Simulation summary

formula & system & method & remark & result \\
\hline
GaCl2(H2O)–NHGa(OH)2(H2O) + H3O⁺(aq) (Ga–N acid hydrolysis, GaN cluster model) & microsolvated by 3 additional H2O, c(etchant) = 1 mol/L, bond hydrolysis & PBE0-D3(BJ)/SMD//B3LYP-D4 & this method missed its lab check; includes the metal's uptake of water; the metal may hold too few waters; forms with a further bridge, which can be much lower, were left out & relative Gibbs energy of the pre-reactive complex (25 °C, separated reactants as zero) -8.9 kJ/mol; Gibbs energy of activation Δ‡G from separated reactants (gallium–nitrogen bond cleavage, T = 25 °C) 68.1 kJ/mol; ΔG of the product complex vs. separated reactants (25 °C) -28.7 kJ/mol \\
Zr(OH)3–OZr(OH)3 + H3O⁺(aq) (Zr–O acid hydrolysis, ZrO2 cluster model) & microsolvated by 4 additional H2O, c(etchant) = 1 mol/L, bond hydrolysis & PBE0-D3(BJ)/SMD//B3LYP-D4 & this method missed its lab check; includes the metal's uptake of water; the metal may hold too few waters; forms with a further bridge, which can be much lower, were left out & relative Gibbs energy of the pre-reactive complex (25 °C, separated reactants as zero) -97.4 kJ/mol; Gibbs energy of activation Δ‡G from separated reactants (zirconium–oxygen bond cleavage, T = 25 °C) -50.7 kJ/mol; ΔG of the product complex vs. separated reactants (25 °C) -79.5 kJ/mol \\
TiF3–OTi(OH)3 + H3O⁺(aq) (Ti–O acid hydrolysis, TiO2 cluster model) & microsolvated by 3 additional H2O, c(etchant) = 1 mol/L, bond hydrolysis & LC-ωPBE-D3(BJ)/SMD//B3LYP-D4 & this method missed its lab check; includes the metal's uptake of water; the metal may hold too few waters; forms with a further bridge, which can be much lower, were left out & relative Gibbs energy of the pre-reactive complex (25 °C, separated reactants as zero) -33.7 kJ/mol; Gibbs energy of activation Δ‡G from separated reactants (titanium–oxygen bond cleavage, T = 25 °C) 9.6 kJ/mol; ΔG of the product complex vs. separated reactants (25 °C) 4.9 kJ/mol \\
aqueous Al-As scission with HF as the etching species (AlCl2(H2O)-AsH2 cluster for AlAs) & direct mechanism with no adduct intermediate, 3 additional explicit waters, etchant concentration 1 mol/L & PBE0-D3(BJ)/SMD//B3LYP-D4 & this method missed its lab check; includes the metal's uptake of water; the metal may hold too few waters & relative Gibbs energy of the pre-reactive complex (25 °C, separated reactants as zero) -8.0 kJ/mol; free energy ΔG at 25 °C of the first activated complex, for transfer of H, taking the separated reactants as zero 21.2 kJ/mol; Gibbs free energy of the intermediate (bond intact, no new ligand other than water on the metal) relative to the separated reactants at 25 °C -51.5 kJ/mol; Gibbs energy of the second transition state relative to the separated reactants (Al-F forms, Al-As breaks and 2 H transfers, 25 °C) 7.3 kJ/mol; ΔG of the product complex vs. separated reactants (25 °C) -103.2 kJ/mol \\
aqueous Si(SiH3)3–Br + H3O⁺ acid hydrolysis reaction (Si–Br cleavage, cluster model of Si following a halogen etch) & 1 M etchant, 6 more waters treated explicitly, associative channel & ωB97M-V/SMD//B3LYP-D4 & this method missed its lab check; probably too high, as the hydronium must stay beside the bond & relative Gibbs energy of the pre-reactive complex (25 °C, separated reactants as zero) 31.4 kJ/mol; relative Gibbs free energy of TS1 (Si-O bond forming and 2 H transfers, 25 °C, separated reactants set to zero) 33.5 kJ/mol; relative Gibbs energy of the intermediate adduct (25 °C, separated reactants taken as zero) 25.6 kJ/mol; G(TS2) − G(separated reactants) for Si–Br bond breaking with H transfer at 25 °C 36.7 kJ/mol; ΔG of the product complex vs. separated reactants (25 °C) 23.2 kJ/mol \\
the aqueous cleavage of the Mo-N bond of MoO2(OH)-NHMoO2OH (a cluster model of the oxidised surface of a nitride of Mo) by OH⁻ & 3 further explicit waters, etchant at 1 mol/L, hydrolysis & ωB97M-V/SMD//B3LYP-D4 & this method missed its lab check; includes the metal's uptake of water; the metal may hold too few waters; forms with a further bridge, which can be much lower, were left out & relative Gibbs energy of the pre-reactive complex (25 °C, separated reactants as zero) -81.3 kJ/mol; Gibbs energy of activation Δ‡G from separated reactants (molybdenum–nitrogen bond cleavage, T = 25 °C) -78.1 kJ/mol; ΔG of the product complex vs. separated reactants (25 °C) -149.3 kJ/mol \\
the aqueous cleavage of the Al-N bond of AlCl2(H2O)-NHAl(OH)2(H2O) (a cluster model of AlN) by HF with H3O⁺ & 3 further explicit waters, etchant at 1 mol/L, its parts already together, a path on which the metal first binds the new group & r2SCAN-D4/SMD//B3LYP-D4 & this method missed its lab check; includes the metal's uptake of water; the metal may hold too few waters; forms with a further bridge, which can be much lower, were left out & relative Gibbs energy of the pre-reactive complex (25 °C, separated reactants as zero) -63.6 kJ/mol; Gibbs energy of activation Δ‡G for TS1 measured from the isolated reactants (formation of the Al-F bond, 25 °C) -40.1 kJ/mol; ΔG(INT) relative to isolated reactants (bond unbroken, new metal-bound group other than H₂O, T = 25 °C) -81.8 kJ/mol; relative free energy of TS2 at 25 °C (Al-N cleavage, separated reactants taken as zero) -25.3 kJ/mol; ΔG of the product complex vs. separated reactants (25 °C) -138.1 kJ/mol \\
splitting of the Ge-Ge bond by aqueous F⁻ in the Ge(GeH3)(OH)F-GeH3 cluster representing germanium & 1 M etchant, 3 more waters treated explicitly, associative channel & PBE0-D3(BJ)/SMD//B3LYP-D4 & this method missed its lab check & relative Gibbs energy of the pre-reactive complex (25 °C, separated reactants as zero) 24.5 kJ/mol; Gibbs energy of activation Δ‡G for TS1 measured from the isolated reactants (formation of the Ge-F bond, 25 °C) 27.2 kJ/mol; relative free energy ΔG of the adduct IM1 at 25 °C (separated reactants taken as zero) 22.3 kJ/mol; Gibbs energy of the second transition state relative to the separated reactants (Ge-O forms and Ge-Ge breaks, 25 °C) 133.2 kJ/mol; ΔG(IM2) relative to isolated reactants (bond cleaved, new group on central atom, T = 25 °C) 113.5 kJ/mol; ΔG(separated reactants → H-transfer TS3) at 25 °C 118.3 kJ/mol \\
Ge–Ge bond cleavage in GeH(OH)2-GeH3 (Ge cluster model) by H2O, assisted by H3PO4, in aqueous solution & direct mechanism with no adduct intermediate, 3 additional explicit waters, etchant concentration 1 mol/L & ωB97M-V/SMD//B3LYP-D4 & this method missed its lab check & relative Gibbs energy of the pre-reactive complex (25 °C, separated reactants as zero) 12.3 kJ/mol; Gibbs free energy of TS1 (Ge–O formation, Ge–Ge cleavage and H transfer) relative to the separated reactants at 25 °C 152.4 kJ/mol; Gibbs energy with respect to the infinitely separated reactants of the intermediate with the bond cleaved and a new group attached to the centre at 25 °C 145.7 kJ/mol; Gibbs energy ΔG at 25 °C of transition state 2 (2 hydrogen transfers) referenced to infinitely separated reactants 146.7 kJ/mol; ΔG of the product complex vs. separated reactants (25 °C) 12.4 kJ/mol \\
aqueous-phase oxidation of SiH2(GeH3)-GeH3 (a model cluster for SiGe) with H2O2 at the Si-Ge bond & no additional explicit waters, 1 M etchant, concerted oxidation & ωB97M-V/SMD//B3LYP-D4 & this method missed its lab check & relative Gibbs energy of the pre-reactive complex (25 °C, separated reactants as zero) 25.3 kJ/mol; transition-state free energy relative to infinitely separated reactants at 25 °C (Si–O and Ge–O bonds form as Si–Ge and O–O bonds break) 163.6 kJ/mol; ΔG of the product complex vs. separated reactants (25 °C) -409.4 kJ/mol \\
the aqueous cleavage of the Si-N bond of Si(NHSiH3)2(NH2)-NHSiH3 (a cluster model of silicon nitride) by OH⁻ with N(CH3)4⁺ & 3 further explicit waters, etchant at 1 mol/L, its parts already together, associative path & LC-ωPBE-D3(BJ)/SMD//B3LYP-D4 & this method missed its lab check & relative Gibbs energy of the pre-reactive complex (25 °C, separated reactants as zero) 25.5 kJ/mol; Gibbs energy of activation Δ‡G for TS1 measured from the isolated reactants (formation of the Si-O bond, 25 °C) 47.5 kJ/mol; relative free energy ΔG of the adduct IM1 at 25 °C (separated reactants taken as zero) 24.9 kJ/mol; ΔG of TS2 vs. separated reactants (H transfer, 25 °C) 41.4 kJ/mol; Gibbs energy ΔG of the 2nd intermediate (addition complex) relative to the infinitely separated reactants at 25 °C 42.2 kJ/mol; ΔG of the product complex vs. separated reactants (25 °C) -27.6 kJ/mol \\
wet-etch step cleaving the Si-H bond of Si(GeH3)3-H (SiGe cluster model) with OH⁻ and N(CH3)4⁺ in water & 3 extra explicit H2O, [preassociated etchant] = 1 M, associative mechanism & ωB97M-V/C-PCM//B3LYP-D4 & this method missed its lab check & relative Gibbs energy of the pre-reactive complex (25 °C, separated reactants as zero) 36.4 kJ/mol; Gibbs energy of activation Δ‡G for TS1 measured from the isolated reactants (formation of the Si-O bond, 25 °C) 39.0 kJ/mol; relative Gibbs energy of the intermediate adduct (25 °C, separated reactants taken as zero) 8.7 kJ/mol; G(TS2) − G(separated reactants) for the Si–H bond-breaking and H-transfer step at 25 °C 85.5 kJ/mol; ΔG of the product complex vs. separated reactants (25 °C) -68.0 kJ/mol \\
aqueous oxidation of the Si-Si bond of SiF3-SiH2CH3 (a cluster model of carbon-doped silicon) by peracetic acid & extra explicit H2O: 3, etchant: 1 mol/L, reaction type: multistep oxidation & LC-ωPBE-D3(BJ)/SMD//B3LYP-D4 & this method missed its lab check & relative Gibbs energy of the pre-reactive complex (25 °C, separated reactants as zero) 28.3 kJ/mol; Gibbs free energy of the first transition state (Si-O bond formation and H transfer) relative to the separated reactants at 25 °C 38.4 kJ/mol; relative Gibbs energy of the intermediate adduct (25 °C, separated reactants taken as zero) 35.5 kJ/mol; ΔG‡ of TS2 for Si–O formation with Si–Si cleavage, O–O cleavage and H transfer at 25 °C, measured from the separated reactants 74.7 kJ/mol; ΔG of the product complex vs. separated reactants (25 °C) -523.8 kJ/mol \\
aqueous cleavage of the Si-N bond of Si(OPO(OH)2)(OH)2-NHSiH3 (a cluster model of nitride in phosphoric acid) by HF with H3O⁺ & 3 extra explicit H2O, [preassociated etchant] = 1 M, associative mechanism & r2SCAN-D4/SMD//B3LYP-D4 & this method missed its lab check & relative Gibbs energy of the pre-reactive complex (25 °C, separated reactants as zero) -9.5 kJ/mol \\
the aqueous cleavage of the Si-H bond of SiH2(CH3)-H (a cluster model of hydrogen-rich SiC or SiCO) by OH⁻ & 3 further explicit waters, etchant at 1 mol/L, associative path & DLPNO-CCSD(T)/CBS//B3LYP-D4 plus ωB97M-V/SMD solvation & this method missed its lab check & relative Gibbs energy of the pre-reactive complex (25 °C, separated reactants as zero) 28.3 kJ/mol; Gibbs energy of activation Δ‡G for TS1 measured from the isolated reactants (formation of the Si-O bond, 25 °C) 61.3 kJ/mol; relative free energy ΔG of the adduct IM1 at 25 °C (separated reactants taken as zero) 53.2 kJ/mol; relative free energy of TS2 at 25 °C (Si-H cleavage, separated reactants taken as zero) 72.1 kJ/mol; ΔG(IM2) relative to isolated reactants (bond cleaved, new group on central atom, T = 25 °C) 46.9 kJ/mol; ΔG(separated reactants → H-transfer TS3) at 25 °C 44.8 kJ/mol \\
aqueous-phase Si–H bond rupture in the hydrogen-rich nitride or polysilazane model SiH2(NH2)–H induced by HF2⁻ & 1 M etchant, 3 more waters treated explicitly, associative channel & PBE0-D3(BJ)/SMD//B3LYP-D4 & this method missed its lab check & relative Gibbs energy of the pre-reactive complex (25 °C, separated reactants as zero) 27.6 kJ/mol; Gibbs energy of activation Δ‡G for TS1 measured from the isolated reactants (formation of the Si-F bond, 25 °C) 41.2 kJ/mol; relative free energy ΔG of the adduct IM1 at 25 °C (separated reactants taken as zero) -27.4 kJ/mol; free energy of the second transition state (formation of the Si–F bond) relative to the isolated reactants at 25 °C 12.2 kJ/mol; Gibbs energy ΔG of the 2nd intermediate (addition complex) relative to the infinitely separated reactants at 25 °C -6.4 kJ/mol; TS3 free energy vs. free reactants (Si-H bond rupture, 25 °C) 36.5 kJ/mol \\